r²SCAN+rVV10 gives the reaction SiH2(NEt2)2 → SiH(NEt2)2* + H* (SiH2(NEt2)2 = bis(diethylamino)silane) at a full inhibitor layer of aniline (bound by aniline → C6H6N* + ½ H2; 2.6 per nm²), less one molecule per cell, on clean Mo(110) (A = 1.54 nm² per cell) a Bader charge of the reacting Mo atom at the transition state of 0.06 e, a Bader charge of the reacting Si atom at the transition state of 1.81 e and a Bader charge of the reacting H atom at the transition state of -0.38 e.
r²SCAN+rVV10 gives the reaction O-MoCl4* + HCOOH → O-MoCl3(O2CH)* + HCl (co-reactant's ligand exchange; following O-H* + MoCl5 → O-MoCl4* + HCl; the grafted Mo is bonded to one O of the surface) on hydroxylated α-cristobalite SiO₂(101) with 4.9 single silanols per nm² (A = 1.63 nm² per surface cell) a Bader charge of the reacting Mo atom at the transition state of 2.34 e, a Bader charge of the reacting Cl atom at the transition state of -0.27 e and a Bader charge of the reacting H atom at the transition state of 0.38 e.
r²SCAN+rVV10 predicts that the reaction Mo(NtBu)2(NMe2)2 → Mo(NtBu)(NMe2)2* + NtBu* (Mo(NtBu)2(NMe2)2 = bis(tert-butylimido)bis(dimethylamido)molybdenum) at a full inhibitor layer of butanal (bound by butanal → C4H7O* + ½ H2; 4.0 per nm²), less one molecule per cell, on clean W(110) (A = 1.48 nm² per cell) (remark: an unconfirmed saddle; its electronic state is in doubt) has a Bader charge of the reacting Mo atom at the transition state of 2.06 e and a Bader charge of the reacting N atom at the transition state of -1.20 e.
r²SCAN+rVV10 predicts that the ligand transfer O* + Hacac → O-H* + acac*, which hands acac to a top Mo atom (originally bonded to 6 O) on bare alpha-MoO₃(010) (surface area of 1.29 nm² per cell) (remark: the slab may be too thin) has a Bader charge of the reacting Mo atom at the transition state of 2.82 e and a Bader charge of the reacting H atom at the transition state of 0.64 e.
r²SCAN+rVV10 predicts that the reaction O-MoO2Cl* + H2O → O-MoO2(OH)* + HCl (co-reactant's ligand exchange; following O-H* + MoO2Cl2 → O-MoO2Cl* + HCl; the grafted Mo is bonded to two O of the surface) on hydroxylated m-HfO₂(1̄11) with 2.3 terminal and 2.3 bridging OH groups per nm² (A = 1.31 nm² per surface cell) has a Bader charge of the reacting Mo atom at the transition state of 2.75 e, a Bader charge of the reacting Cl atom at the transition state of -0.69 e, a Bader charge of the reacting O atom at the transition state of -1.20 e and a Bader charge of the reacting H atom at the transition state of 0.59 e.
r²SCAN+rVV10 gives the reaction MoCl5 → MoCl4* + Cl* at a full inhibitor layer of 3-hexyne (bound by hexyne → C6H9* + ½ H2; 3.0 per nm²), less one molecule per cell, on clean Pt(111) (A = 1.67 nm² per cell) (remark: an unconfirmed saddle) a Bader charge of the reacting Mo atom at the transition state of 1.74 e and a Bader charge of the reacting Cl atom at the transition state of -0.44 e.
r²SCAN+rVV10 predicts that the reaction MoO2Cl2 → MoO2Cl* + Cl* at a full inhibitor layer of (dimethylamino)trimethylsilane (bound by SiMe3(NMe2) → SiC5H14N* + ½ H2; 1.9 per nm²) on clean Ru(0001) (A = 1.57 nm² per cell) (remark: the inhibitors move aside, over an unknown barrier) has a Bader charge of the reacting Mo atom at the transition state of 1.87 e and a Bader charge of the reacting Cl atom at the transition state of -0.55 e.